| Formula | Method | Remark | Result |
|---|---|---|---|
| melt-quenched amorphous B–Si–Al–O (13.8 at.% B, 13.1 at.% Si, 10.5 at.% Al and 62.6 at.% O) | r2SCAN with HSE06's shift | a learned potential made the glass | calculated Tauc gap 7.174 eV; index of refraction at 633 nm 1.496 |
| amorphous Hf52Si33La15 oxide | r2SCAN with HSE06's shift | a learned potential made the glass | calculated Tauc gap 5.842 eV; index of refraction at 633 nm 1.889 |
| amorphous Si95Sr5 oxide | r2SCAN with HSE06's shift | a learned potential made the glass | calculated Tauc gap 7.348 eV; index of refraction at 633 nm 1.480 |
| melt-quenched amorphous Si–Ca–O–N (25.2 at.% Si, 15.5 at.% Ca, 46.3 at.% O and 13.1 at.% N) | r2SCAN with HSE06's shift | a learned potential made the glass | calculated Tauc gap 5.482 eV; index of refraction at 633 nm 1.692 |
| amorphous Si91Al9 oxynitride with 9% N | r2SCAN with HSE06's shift | a learned potential made the glass | calculated Tauc gap 6.709 eV; index of refraction at 633 nm 1.517 |
| melt-quenched amorphous GeSbSe (atomic ratio Ge:Sb:Se = 39:28:33) | r2SCAN with HSE06's shift | a learned potential made the glass; this method failed a lab check: Tauc gap, between like materials | calculated Tauc gap 0.507 eV |
| melt-quenched amorphous Ta–Zr–O (15.4 at.% Ta, 15.4 at.% Zr and 69.2 at.% O) | r2SCAN with HSE06's shift | a learned potential made the glass | calculated Tauc gap 4.815 eV; index of refraction at 633 nm 2.170 |
| melt-quenched amorphous SnGeTe (atomic ratio Sn:Ge:Te = 15:19:66) | r2SCAN with HSE06's shift | a learned potential made the glass; this method failed a lab check: Tauc gap, between like materials | calculated Tauc gap 0.259 eV |